Simulation summary

BiSc₃Se₂Te₂S₂, two-dimensional (2D) nanosheet / revTPSS (remark: doubtful: it includes the strain energy of another functional's geometry) / mixing enthalpy ΔH_mix with respect to BiSc₃Se₂Te₄ and BiSc₃Se₂S₄ in the same 2D structure 14.71 meV atom⁻¹
BiSc₃Se₂Te₃S, two-dimensional (2D) nanosheet / PBE+SOC (remark: doubtful: it includes the strain energy of another functional's geometry) / mixing enthalpy ΔH_mix with respect to BiSc₃Se₂Te₄ and BiSc₃Se₂S₄ in the same 2D structure -18.79 meV atom⁻¹
BiSc3Se2TeS3, sheet / MACE-MPA-0 (machine-learned potential) / mixing enthalpy ΔH_mix with respect to BiSc₃Se₂Te₄ and BiSc₃Se₂S₄ in the same 2D structure 2.827 meV atom⁻¹